Within HSE06, a substitutional iridium impurity at the hafnium site in monoclinic HfO2 in P2_1/c, monoclinic (total magnetization (μB): 0 for q = -1, 1 for q = -2) (remark: a lower electronic state was found; one charge is never the lowest (negative U); the host also self-traps holes; such energies were too low in their lab check) is found to have an Eem for hole capture at q = -2 (vertical, if radiative) of 1.56 eV.